Ba<sub>2</sub>SbF<sub>7</sub> [P2<sub>1</sub>/c] by r²SCAN+rVV10 -> ΔE<sub>f</sub> -3.58 eV atom⁻¹
Tl<sub>2</sub>Mg<sub>3</sub>Te<sub>4</sub> [Ibam] by r²SCAN+rVV10 -> ΔE<sub>f</sub> -0.75 eV atom⁻¹
BiGaO3 [Amm2] by r2SCAN meta-GGA -> ΔE<sub>f</sub> -1.65 eV atom⁻¹
GaAl4As5 [P21] by HSE06 hybrid DFT -> ΔE<sub>f</sub> -0.57 eV atom⁻¹
Cs<sub>2</sub>CuVTe<sub>3</sub>S [Pca2<sub>1</sub>] by r2SCAN meta-GGA -> ΔE<sub>f</sub> -0.86 eV atom⁻¹
KCo<sub>2</sub>Sb<sub>2</sub> [I4/mmm] by r2SCAN meta-GGA -> ΔE<sub>f</sub> -0.10 eV atom⁻¹
Ag<sub>2</sub>Mg<sub>2</sub>CdSe<sub>4</sub> [R-3m] by r²SCAN+rVV10 -> ΔE<sub>f</sub> -0.79 eV atom⁻¹
CoBO3 [R-3c] by r²SCAN+U+rVV10 -> ΔE<sub>f</sub> -1.88 eV atom⁻¹
RbKBaYSe<sub>3</sub>I [P2<sub>1</sub>/m] by r2SCAN meta-GGA -> ΔE<sub>f</sub> -1.98 eV atom⁻¹
Y4ZrRuRhN [C2] by DFT (PBEsol) -> ΔE<sub>f</sub> -0.79 eV atom⁻¹
K<sub>8</sub>Ag<sub>4</sub>InAl<sub>3</sub>As<sub>8</sub> [P222] by r²SCAN+rVV10 -> ΔE<sub>f</sub> -0.55 eV atom⁻¹
HfZrSe2S4 [Pm] by r²SCAN+rVV10 -> ΔE<sub>f</sub> -1.36 eV atom⁻¹
Cs<sub>3</sub>TaNb<sub>2</sub>O<sub>6</sub>F<sub>6</sub> [Pc] by r2SCAN meta-GGA -> ΔE<sub>f</sub> -3.16 eV atom⁻¹
CsAgTe [R3m] by r²SCAN+rVV10 -> ΔE<sub>f</sub> -0.69 eV atom⁻¹
CaSiP<sub>2</sub> [I-42d] by LAK -> ΔE<sub>f</sub> -0.77 eV atom⁻¹
LaAuIn4 [Cmcm] by r2SCAN meta-GGA -> ΔE<sub>f</sub> -0.52 eV atom⁻¹
Ag<sub>2</sub>BeSiSe<sub>4</sub> [Pmn2<sub>1</sub>] by r2SCAN meta-GGA -> ΔE<sub>f</sub> -0.45 eV atom⁻¹
LiSc<sub>3</sub>As<sub>2</sub>TeS [R3m] by r2SCAN meta-GGA -> ΔE<sub>f</sub> -1.62 eV atom⁻¹
Ca<sub>2</sub>Dy<sub>2</sub>Ti<sub>2</sub>TaNbO<sub>8</sub>N<sub>4</sub> [P1] by r2SCAN meta-GGA -> ΔE<sub>f</sub> -2.81 eV atom⁻¹
CdInPS [Pmn21] by HSE06 hybrid DFT -> ΔE<sub>f</sub> -0.54 eV atom⁻¹
Cs<sub>2</sub>LiCu<sub>5</sub>Se<sub>6</sub> [P4<sub>2</sub>/nnm] by DFT (PBEsol) -> ΔE<sub>f</sub> -0.54 eV atom⁻¹
K<sub>5</sub>Na<sub>2</sub>Ca<sub>2</sub>Te<sub>3</sub> [P-3m1] by r²SCAN+rVV10 -> ΔE<sub>f</sub> -0.85 eV atom⁻¹
NdTe [Fm-3m] by r²SCAN+rVV10 -> ΔE<sub>f</sub> -1.69 eV atom⁻¹; vs expt.: formation enthalpy = -72 kcal/mol (298 K)
Al5AsP4 [I-4] by HSE06 hybrid DFT -> ΔE<sub>f</sub> -0.71 eV atom⁻¹